First-principles data

ωB97X-D3(BJ) run on gaseous SiFCl2Br, name: bromodichlorofluorosilane finished: ZPE correction = 0.224 eV, smallest harmonic wavenumber = 137 cm-1, max. harmonic vib. freq. = 940 cm-1
r2SCAN with semicore states run on amorphous In-Ga-Zn-O (In:Ga:Zn = 2:1:1), O atom (bonded to 2 In and 1 Zn at 1.86 to 2.12 Å), defect-free, quenched sample 6 (remark: such values missed their lab check; a learned potential made the glass) finished: ¹⁷O quadrupolar coupling constant C_Q = 3.10 MHz
harmonic transition-state theory on rev-vdW-DF2 run on the reaction Ti(CH3)2* + H* → Ti(CH3)* + CH4* on Al-terminated Al3Ti(110) (remark: this method missed its lab check on barriers; the saddle is only one stage's, and another may be higher; a lower minimum lies just before the saddle; DFT didn't follow the whole path) finished: log10(k_f/s⁻¹) at 200 °C, per site at unit coverages = 5.5, log10(k_f/s⁻¹) at 300 °C, per site at unit coverages = 6.9, log10(k_f/s⁻¹) at 400 °C, per site at unit coverages = 8.0
r2SCAN+rVV10 run on 6-atom Bi nucleus on H-terminated Si(111) (1 H per top Si), lowest form found, unreacted with the surface (remark: this method missed its lab check; rests on an intact structure that is metastable against reacting with the surface) finished: binding energy per atom relative to isolated adatoms (positive = bound) = 1.86 eV
PBEsol ΔSCF on r2SCAN geometries run on rutile GeO2 (P42/mnm), F on O's site next to N on O's site, charge 0, atom: F with 3 Ge at 1.97 to 2.08 Å and 1 N at 2.49 Å, part of the defect (remark: such values missed their lab check, which had only other elements) finished: F 1s core-level shift with respect to F_O in the +1 charge state = -0.71 eV
RPBE run on H2S adsorbed on the Ir(111)(2×2)-O surface with O in fcc hollows at 1/4 ML, coverage 0.98 per nm², intact (remark: not checked against measurements) finished: electronic adsorption energy ΔE_ads, exothermic negative = -0.67 eV
B3LYP-D4/C-PCM with no outer waters run on aqueous [Cu(C4H5NO4)(H2O)]⁻, distorted T-shaped, singlet, ligand bound by 1 amine N and 1 carboxyl O; ligand, in any protonation state: iminodiacetate finished: O–H bond length for the most positively charged H = 0.970 Å, ZPE = 327.4 kJ mol⁻¹, CN(Cu) = 3
DFT-r2SCAN run on hexagonal Ru (P6_3/mmc), H–H interstitial–interstitial complex, 96-site supercell, 3.47 Å apart, sharing 1 host neighbour, each H beside 6 Ru finished: V_rel(pair) − ΣV_rel(isolated defects) = -0.1 Å^3, maximum displacement d_max of the host atoms = 0.04 Å, net Bader charge of hydrogen = -0.20 e, d_min(H-Ru) = 1.92 Å
DFT-HSE06 run on C (Fd-3m), interstitial C, charge +1, spin 1/2, about D2 symmetry, nucleus: C with 4 C at 1.49 to 1.55 Å, 2.23 Å from the atom with the most spin, mean of 4 alike finished: isotropic HFCC for ¹³C = 26.1 MHz, dipolar part of the ¹³C hyperfine interaction, (A∥ − A_iso)/2 = 4.13 MHz, ∫(ρ↑ − ρ↓) dV over the atom's Voronoi cell = 0.031 electrons, site-projected net spin of s character (PAW sphere) = 0.004 electrons, N_p↑ − N_p↓ in the atom's PAW sphere = 0.019 electrons
r2SCAN + dilute-defect thermodynamics run on orthorhombic ZrAl (Cmcm), aluminum vacancy (V_Al) (remark: this method missed its lab check on diffusion in compounds; uses lower magnetic states in which it wasn't relaxed) finished: apparent defect formation energy at 300 °C, stoichiometric composition = 2.17 eV, effective formation energy at 300 °C with 0.2 at.% excess Al = 2.85 eV, effective formation energy at 300 °C with 0.2 at.% excess Zr = 1.48 eV
ωB97M(2)//PBE0-D3(BJ) run on gas-phase reaction B(allyl)Me2 → BMe2 + allyl (remark: not checked against measurements) finished: bond dissociation enthalpy (BDE) at 298 K = 371.3 kJ mol⁻¹
HSE06 on r2SCAN geometries run on amorphous In-Ga-Zn-O (In:Ga:Zn = 1:2:1), O atom (bonded to 2 Ga and 2 Zn at 1.89 to 2.32 Å), defect-free, quenched sample 4 (remark: such values missed their lab check; a learned potential made the glass) finished: ¹⁷O quadrupolar coupling constant C_Q = 3.02 MHz
ωB97M-V//ωB97X-D3(BJ) run on gas-phase dissociative ionization e⁻ + SbH2(iPr) → SbH2 + iPr⁺ + 2 e⁻ (remark: not checked against measurements) finished: E_th (thermochemical, 0 K) = 9.34 eV
HSE06 on r2SCAN+rVV10 geometries run on monoclinic (P21/c) HfO2 with Si on 12.5% of the cation sites, the dopants successively filling adjacent cation planes perpendicular to the polar phase's b axis, stress-free, Hf28Si4O64 cell (remark: not checked against measurements; the monoclinic phase is strongly distorted) finished: calculated band gap E_g (counting any defect levels) = 5.75 eV
r2SCAN+rVV10 run on wurtzite GaN with Ca on 4.17% of the cation sites and Hf on 4.17% of the cation sites, stress-free, one quasi-random Ga44Ca2Hf2N48 cell (remark: this method missed its lab check) finished: in-plane optical dielectric constant (perpendicular to c) = 5.50, ε_∞,∥ = 5.68
optB88-vdW//rev-vdW-DF2 run on Al(CH3CH(CH2)CH3)(CH3CH(CH3)O) adsorbed on Al-terminated γ-TiAl(110) (remark: the same calculation in rev-vdW-DF2 missed its lab check) finished: formation energy referenced to solid Al and gas-phase CH4, H2O and H2 = 1.62 eV
binary-encounter-Bethe (BEB) theory on Hartree-Fock orbitals with an ωB97M-V threshold run on gaseous NF2Cl, name: chlorodifluoroamine (remark: not checked against measurements) finished: Maxwell-averaged electron ionisation rate coefficient ⟨σv⟩ at T_e = 2 eV = 4.1e-17 m³/s, Maxwell-averaged electron ionisation rate coefficient ⟨σv⟩ at T_e = 3 eV = 4.8e-16 m³/s, Maxwell-averaged electron ionisation rate coefficient ⟨σv⟩ at T_e = 5 eV = 4.3e-15 m³/s, Maxwell-averaged electron ionisation rate coefficient ⟨σv⟩ at T_e = 10 eV = 3e-14 m³/s
DFT-HSE06 run on HfO2 (Pca21), vacancy of O, charge +1, spin 1/2, on the O site with 3 Hf at a mean 2.10 Å, about C1 symmetry, nucleus: O with 3 Hf at 2.01 to 2.19 Å, 3.73 Å from the atom with the most spin (remark: the electron may be partly the host's own) finished: smallest-magnitude principal value of the ¹⁷O hyperfine tensor = -6.01 MHz, intermediate-magnitude principal value of the ¹⁷O hyperfine tensor = -6.19 MHz, largest-magnitude principal value of the ¹⁷O hyperfine tensor = -12.8 MHz, core correction A_1c to the ¹⁷O Fermi-contact hyperfine coupling = 1.49 MHz
a collision-limit estimate on CCSD(T)//PBE0-D3(BJ) run on gas-phase reaction Si2H6 → SiH3 + SiH3 (remark: not checked against measurements) finished: upper limit of log10 k∞ (k∞ in s⁻¹) at 200 °C = -16.9, upper limit of log10 k∞ (k∞ in s⁻¹) at 300 °C = -10.9, upper limit of log10 k∞ (k∞ in s⁻¹) at 400 °C = -6.6
a collision-limit estimate on CCSD(T)//PBE0-D3(BJ) run on gas-phase reaction LaCp2(NHtBu) → LaCp2 + NHtBu (remark: not checked against measurements; a large T1 diagnostic) finished: upper limit of log10 k∞ (k∞ in s⁻¹) at 200 °C = -22.7, upper limit of log10 k∞ (k∞ in s⁻¹) at 300 °C = -15.3, upper limit of log10 k∞ (k∞ in s⁻¹) at 400 °C = -10.1
PBEsol on r2SCAN+rVV10 geometries run on (Ga, Ta) co-doped rutile TiO2 with 1 Ga and 1 Ta on Ti sites in 16 formula units, lowest arrangement found, stress-free, space group Fmmm, the ideal rutile cell's axes a ≤ b (remark: not checked against measurements) finished: mean Z*_aa(Ti) = 6.18 e, average Born effective charge of Ti along the b axis = 6.18 e, average Born effective charge of Ti along the c axis = 7.46 e, mean Z*_aa(Ta) = 6.93 e, average Born effective charge of Ta along the b axis = 6.93 e, average Born effective charge of Ta along the c axis = 8.98 e
r2SCAN-D4//ωB97X-D3(BJ) run on gaseous W(NtBu), name: (tert-butylimido)tungsten (remark: the singlet is spin-contaminated, so the true gap is probably about twice this) finished: singlet–triplet electronic energy gap (E_S − E_T) = 0.00 eV
DFT-r2SCAN run on amorphous InGaZnO4 with a low mass density of 5.24 g cm⁻³, H on metal at interstitial H (charge -1) (remark: such values missed their lab check, which had only other elements; a learned potential made the glass; some sites aren't minima in HSE06; some sites include a lasting rearrangement of the glass; most sites probably have a lower form) finished: avg. absolute ²H QCC (C_Q, 32 sites) = 0.059 MHz, unsigned quadrupolar coupling C_Q of the ²H nucleus, lowest value among 32 sites = 0.028 MHz, largest ²H NMR quadrupolar coupling magnitude C_Q in a set of 32 sites = 0.087 MHz, 1σ scatter of absolute ²H C_Q values over 32 sites = 0.015 MHz, size of the quadrupole coupling C_Q of ²H (mean over the 6 sites where it's bonded to 1 Ga) = 0.072 MHz, size of the quadrupole coupling C_Q of ²H (mean over the 5 sites where it's bonded to 1 In) = 0.052 MHz
HSE06 on r2SCAN geometries run on amorphous In-Ga-Zn-O (In:Ga:Zn = 2:1:2), O atom (neighbours In at 2.08 Å (which has 5 O), In at 2.09 Å (5 O), In at 2.18 Å (6 O); 2.96 Å from the defect) at an O vacancy (charge +1; the missing O was bonded to 3 In and 1 Ga; nearest metals Ga at 1.8 Å, In at 2.4 Å, In at 2.4 Å, In at 2.5 Å and Ga at 3.6 Å) (remark: not checked against measurements; a learned potential made the glass; this form is never the stable one in HSE06) finished: isotropic ¹⁷O hyperfine constant a_iso = -44.2 MHz, smallest-magnitude principal value of the ¹⁷O hyperfine tensor = -35.5 MHz, intermediate-magnitude principal value of the ¹⁷O hyperfine tensor = -36.2 MHz, largest-magnitude principal value of the ¹⁷O hyperfine tensor = -60.8 MHz
r2SCAN on r2SCAN+rVV10 geometries run on bare RuAl(110), W atom (bonded to 6 C, and to 2 Al of the surface) of intact adsorbed W(CO)6, coverage 1.00 per nm² (remark: at best metastable, as a reacted form is lower) finished: Bader effective charge of tungsten in the ground state = 1.29 e, Bader charge on W in the core-hole state, including the charge of the hole = 0.91 e, number of electrons gained by the adsorbate on core-hole formation from Bader analysis, which overestimates the charge transfer = 0.95
CCSD(T)//ωB97X-D3(BJ) run on the gas-phase ion-pair formation e⁻ + CFClBrI → CFClBr⁺ + I⁻ + e⁻ (remark: not checked against measurements) finished: E_th (thermochemical, 0 K) = 7.01 eV
DFT-HSE06 run on zircon-type HfSiO4, phosphorus-hydrogen pair (P_Si–H_i), in its lowest form at each charge (remark: the pair may not be bound; not checked against measurements) finished: (2+/0) level relative to the valence band maximum = 4.26 eV, pressure coefficient of the (+2/0) charge transition level with respect to the valence band edge = -4 meV/GPa, pressure derivative of the (+2/0) level depth below the conduction-band minimum = 28 meV/GPa
LAK on r2SCAN geometries run on amorphous In-Ga-Zn-O (In:Ga:Zn = 4:2:3), In atom (bonded to 5 O; 3.73 Å from the defect) at interstitial H (charge -1; as a hydroxyl; nearest metals In at 2.6 Å, In at 2.7 Å, In at 2.8 Å, In at 2.8 Å and Zn at 3.1 Å) (remark: such values missed their lab check, which had only other elements; a learned potential made the glass; it may ionize in a larger cell; metals trap two of the electrons, and in HSE06 such forms are almost never as stable as charge +1; includes a lasting rearrangement of the glass) finished: indium-115 quadrupolar coupling C_Q = -108 MHz
r2SCAN+rVV10 run on Hf0.5Zr0.5O2 in the tetragonal P42/nmc phase with 12.5% titanium substitution on the cation sublattice, clamped to the polar phase's (001) plane at 0% biaxial strain, in its own lowest orientation, one quasi-random Hf14Zr14Ti4O64 cell (remark: not checked against measurements; the tetragonal cell is distorted, and is tetragonal only on average) finished: shortest pseudocubic lattice parameter = 4.996 Å, middle pseudocubic lattice parameter = 5.063 Å, longest cell edge in the pseudocubic setting = 5.236 Å
ωB97M-V//ωB97X-D3(BJ) run on gaseous OsOF4, name: tetrafluorooxoosmium finished: Os 5d character of the orbital vacated on vertical ionization = 64 %, F 2p character of the orbital vacated on vertical ionization = 34 %, root-mean-square radius of the orbital emptied on vertical ionisation = 1.4 Å
DFT-r2SCAN run on monoclinic Al7BN8 (Cm), tantalum at the aluminum position (Ta_Al), an ordered alloy, on the 4b site with 4 N neighbours at a mean 1.90 Å (remark: the spin is unsure) finished: local magnetic moment on the Ta atom in charge state -1, within its PAW sphere = 0.46 μB, local magnetic moment on the Ta atom in charge state -3, within its PAW sphere = 0.45 μB
DLPNO-CCSD(T)/CBS//B3LYP-D4 plus ωB97M-V/SMD solvation run on acidic hydrolysis of Si(SiH3)3–Br (a cluster model for Si after halogen-based etching) at its Si–Br bond by H3O⁺ in water, 3 further explicit waters, etchant at 1 mol/L, associative path (remark: this method missed its lab check; rough, as its top isn't a saddle; probably too high, as the hydronium must stay beside the bond) finished: effective activation Gibbs energy at 25 °C (maximum rise above the lowest preceding minimum, reactants included) = 102.4 kJ mol⁻¹, common logarithm of the transition-state theory (TST) rate per bond per second in 1 molar etchant at 25 °C = -5.1